First-principles data

Compound, Space group, System, Theory, Remark, Result
"SiO₂(101) (α-cristobalite, single SiOH: 4.9 nm⁻²)", -, "Sr atom (bonded to 10 C, and to 3 O of the surface) of intact adsorbed SrCp2, adsorbed at an areal density of 0.61/nm²", r2SCAN on r2SCAN+rVV10 geometries, -, "ground-state partial charge on Sr from Bader analysis 1.57 e; Bader charge on Sr in the core-hole state, including the charge of the hole 2.05 e; adsorbate's uptake of Bader electrons in response to core ionisation (overstates the charge transfer) 0.10"
bare (0001) face of beta-Si₃N₄, -, "surface N atom (bonded to 2 Si, and to Si of the adsorbate; 0.2 Å below the adsorbate-free surface's top heavy atom) beside reacted SiH2(NEt2)2 (split into C8H21N2Si (on N and Si) and H (on Si)), adsorbed at an areal density of 0.67/nm²", r2SCAN ΔSCF on r2SCAN+rVV10 geometries, "its lab check passed, but had no case like this; the surface is metastable, as it has a lower form; other products may be lower", "EB(N 1s) (adsorbate-free surface E_vac = 0, calibrated to one experimental line) 403.34 eV; nitrogen 1s core-electron binding energy shift (ΔCEBE) from the same level in the substrate 0.71 eV; N 1s XPS shift due to initial-state effects, measured from the substrate's own peak 0.65 eV; screening component of the substrate-referenced nitrogen 1s binding-energy shift 0.06 eV"
Au, Fm-3m, "suspended (111)-oriented film, 5 nm in thickness,, number of atomic layers N = 21", RPBE on rescaled r2SCAN geometries, not checked against measurements, formation energy per atom relative to the parent bulk crystal at 0 K 0.023 eV per atom; effective surface energy γ_eff at 0 K (excess energy per nominal area) 0.51 J m⁻²
ZrSiO4, I41/amd, "vacancy of Zr, net spin 1 μB at charge -3 and 0 μB at charge -4", hybrid DFT (HSE06), one charge is never the lowest (negative U); such energies were too low in their lab check, "vertical PL energy, conduction band electron captured by the defect at q = -3 3.08 eV; E_opt (vertical), electron photoionization to the conduction band from charge -4 5.60 eV; vertical PL energy, valence band hole captured by the defect at q = -4 0.86 eV; vertical absorption energy for exciting a valence band electron to the defect at charge -3 3.38 eV"